Calculated properties

Task: estimate the r²SCAN+rVV10 result for trigonal LaIrCoO6 [P312, No. 149].
Answer: net magnetic moment μ 0.33 μB/atom